{"formula": "RbSnInBr2Cl4", "sg": "C2, no. 5", "xc": "DFT (PBEsol)", "cell volume per atom [Å^3/atom]": 34.6}
{"formula": "Ta2MoPt", "sg": "Fm-3m", "xc": "TM", "cell volume per atom [Å^3/atom]": 16.5}
{"formula": "Cs2Li4Br5Cl", "sg": "I-42m, no. 121", "xc": "hybrid DFT (HSE06)", "cell volume per atom [Å^3/atom]": 29.5}
{"formula": "Cs2MgPbS4", "sg": "I-42m, no. 121", "xc": "MS-B86bl", "cell volume per atom [Å^3/atom]": 33.2}
{"formula": "NbSi", "sg": "Pnma", "xc": "r2SCAN-L", "cell volume per atom [Å^3/atom]": 15.4}
{"formula": "CaPdPtGe2", "sg": "I-4m2, no. 119", "xc": "PET-OMAD-S (machine-learned potential)", "cell volume per atom [Å^3/atom]": 18.4}
{"formula": "CdPbO3", "sg": "R-3, no. 148", "xc": "hybrid DFT (HSE06)", "cell volume per atom [Å^3/atom]": 13.9}
{"formula": "In2AlP2As", "sg": "P3m1, no. 156", "xc": "PET-MAD-S 1.6 (machine-learned potential)", "cell volume per atom [Å^3/atom]": 24.8}